Simulation summary

| formula | system | theory | remark | result |
|---|---|---|---|---|
| S–Cl pair (neutral atoms, isolated) | lowest potential curve found, separated-atom asymptote set to zero | scalar-relativistic Hartree-Fock | not checked against measurements | V(r = 1.6 Å) 1.835 eV; V(r = 1.8 Å) -0.745 eV |
| F–Mn pair (neutral atoms, isolated) | lowest potential curve found, separated-atom asymptote set to zero | scalar-relativistic CCSD(T) | not checked against measurements | V(r = 0.4 Å) 933.5 eV; V(r = 0.45 Å) 653.4 eV; V(r = 0.5 Å) 460.7 eV; V(r = 0.6 Å) 240.0 eV; V(r = 0.7 Å) 134.0 eV; V(r = 0.8 Å) 79.75 eV |
| Cu–Cs pair (neutral atoms, isolated) | lowest potential curve found, separated-atom asymptote set to zero | scalar-relativistic PBE0 | not checked against measurements | V(r = 0.8 Å) 443.0 eV; V(r = 0.9 Å) 266.6 eV; V(r = 1 Å) 163.0 eV; V(r = 1.1 Å) 102.1 eV; V(r = 1.2 Å) 65.38 eV; V(r = 1.3 Å) 42.47 eV |
| Li–S pair (neutral atoms, isolated) | lowest potential curve found, separated-atom asymptote set to zero | scalar-relativistic MP2 | not checked against measurements | V(r = 0.3 Å) 569.5 eV; V(r = 0.35 Å) 409.3 eV; V(r = 0.4 Å) 297.0 eV; V(r = 0.45 Å) 217.7 eV; V(r = 0.5 Å) 161.3 eV; V(r = 0.6 Å) 92.17 eV |
| an isolated pair of neutral Mg and Pd atoms | lowest electronic state found, relative to the separate atoms | scalar-relativistic CCSD(T) | not checked against measurements | V(r = 0.2 Å) 10069.2 eV; V(r = 0.25 Å) 6176.6 eV; V(r = 0.3 Å) 4048.5 eV; V(r = 0.35 Å) 2811.6 eV; V(r = 0.4 Å) 2020.9 eV; V(r = 0.45 Å) 1457.3 eV |
| C–Mg pair (neutral atoms, isolated) | lowest potential curve found, separated-atom asymptote set to zero | scalar-relativistic CCSD(T) | not checked against measurements | V(r = 1.3 Å) 7.931 eV; V(r = 1.4 Å) 4.653 eV; V(r = 1.5 Å) 2.293 eV; V(r = 1.6 Å) 0.727 eV; V(r = 1.8 Å) -0.877 eV; V(r = 2 Å) -1.353 eV |
| an isolated pair of neutral Al and Tl atoms | lowest electronic state found, relative to the separate atoms | scalar-relativistic Hartree-Fock | not checked against measurements; lacks spin-orbit coupling, which matters here | V(r = 1.6 Å) 12.17 eV; V(r = 1.8 Å) 5.517 eV; V(r = 2 Å) 2.233 eV; V(r = 2.2 Å) 0.665 eV; V(r = 2.4 Å) -0.020 eV |
| Kr–Sn pair (neutral atoms, isolated) | lowest potential curve found, separated-atom asymptote set to zero | scalar-relativistic LDA | not checked against measurements | V(r = 0.3 Å) 10638.1 eV; V(r = 0.35 Å) 7248.9 eV; V(r = 0.4 Å) 5098.5 eV; V(r = 0.45 Å) 3592.4 eV; V(r = 0.5 Å) 2610.9 eV; V(r = 0.6 Å) 1491.7 eV |
| Tc–Ir pair (neutral atoms, isolated) | lowest potential curve found, separated-atom asymptote set to zero | scalar-relativistic r2SCAN | not checked against measurements; r2SCAN's free Tc atom has a configuration that isn't the lowest in CCSD(T); lacks spin-orbit coupling, which matters here | V(r = 1.1 Å) 141.9 eV; V(r = 1.2 Å) 84.58 eV; V(r = 1.3 Å) 49.15 eV; V(r = 1.4 Å) 27.39 eV; V(r = 1.5 Å) 14.14 eV; V(r = 1.6 Å) 6.183 eV |
| Cl–Pb pair (neutral atoms, isolated) | lowest potential curve found, separated-atom asymptote set to zero | scalar-relativistic MP2 | not checked against measurements; lacks spin-orbit coupling, which matters here | V(r = 1.6 Å) 12.10 eV; V(r = 1.8 Å) 2.689 eV; V(r = 2 Å) -1.547 eV; V(r = 2.2 Å) -3.258 eV |
| Si–Rh pair (neutral atoms, isolated) | lowest potential curve found, separated-atom asymptote set to zero | scalar-relativistic MP2 | not checked against measurements | V(r = 1.1 Å) 56.45 eV; V(r = 1.2 Å) 32.53 eV; V(r = 1.3 Å) 17.74 eV; V(r = 1.4 Å) 8.444 eV; V(r = 1.5 Å) 2.558 eV; V(r = 1.6 Å) -1.103 eV |
| Ti–Nb pair (neutral atoms, isolated) | lowest potential curve found, separated-atom asymptote set to zero | scalar-relativistic PBE0 | not checked against measurements | V(r = 0.6 Å) 878.3 eV; V(r = 0.7 Å) 519.9 eV; V(r = 0.8 Å) 302.8 eV; V(r = 0.9 Å) 178.4 eV; V(r = 1 Å) 108.2 eV; V(r = 1.1 Å) 65.04 eV |
| Li–Mg pair (neutral atoms, isolated) | lowest potential curve found, separated-atom asymptote set to zero | scalar-relativistic MP2 | not checked against measurements | V(r = 1.2 Å) 9.140 eV; V(r = 1.3 Å) 7.218 eV; V(r = 1.4 Å) 5.780 eV; V(r = 1.5 Å) 4.651 eV; V(r = 1.6 Å) 3.742 eV; V(r = 1.8 Å) 2.418 eV |
| an isolated pair of neutral Cl and Ir atoms | lowest electronic state found, relative to the separate atoms | scalar-relativistic ωB97M-V | not checked against measurements; lacks spin-orbit coupling, which matters here | V(r = 1 Å) 131.2 eV; V(r = 1.1 Å) 80.27 eV; V(r = 1.2 Å) 49.06 eV; V(r = 1.3 Å) 29.45 eV; V(r = 1.4 Å) 16.91 eV; V(r = 1.5 Å) 8.857 eV |
| an isolated pair of neutral Cl and Se atoms | lowest electronic state found, relative to the separate atoms | scalar-relativistic CCSD(T) | not checked against measurements | V(r = 1.5 Å) 8.180 eV; V(r = 1.6 Å) 3.634 eV; V(r = 1.8 Å) -0.921 eV; V(r = 2 Å) -2.385 eV |
| an isolated pair of neutral Ar and Cd atoms | lowest electronic state found, relative to the separate atoms | scalar-relativistic Hartree-Fock | not checked against measurements | V(r = 0.7 Å) 548.9 eV; V(r = 0.8 Å) 329.3 eV; V(r = 0.9 Å) 206.0 eV; V(r = 1 Å) 134.9 eV; V(r = 1.1 Å) 91.47 eV; V(r = 1.2 Å) 63.35 eV |